Calculated properties

At the transition-state theory on ωB97M-V//r2SCAN+rVV10 level, the reaction N-H* + Ru(dmpd)2 → N-Ru(dmpd)* + Hdmpd (Ru(dmpd)2 = bis(2,4-dimethylpentadienyl)ruthenium) at a full inhibitor layer of acetic acid (bound by AcOH + NH2* → C2H3O2* + NH3; 4.3 per nm²), less one molecule per cell, on a-Si3N4 slab terminated by NH2 (4.3 nm⁻²) and NH (4.3 nm⁻²) (1.16 nm² supercell, gas pressure 10 Pa) (remark: not checked against measurements; a spectator ligand has slipped on or left its metal; its edge-sharing tetrahedra may be unusually reactive; one patch of a glass that a learned potential made; the slab has a lower form; with estimated vibrations) shows an Arrhenius activation energy Ea with the adsorbed state as initial state, T = 250 °C of 3.26 eV, a log10 of the rate constant from the adsorbed state in s⁻¹ at 250 °C of -18.5, a log10(k_rev/s⁻¹) at 250 °C of 2.5 and a decadic logarithm of the reaction probability per incident molecule at 250 °C of -28.3.
At the r2SCAN-D4//ωB97X-D3(BJ) level, the entrance-channel complex of the gas-phase Co(CH2CHCH2)(CO)2 + NH3 → CoH(CH2CHCH2)(NH2)(CO)2 oxidative addition (2S+1 = 1) (remark: not checked against measurements) shows an enthalpy minus the summed enthalpies of the isolated reactants, all at 298 K of -53.7 kJ/mol.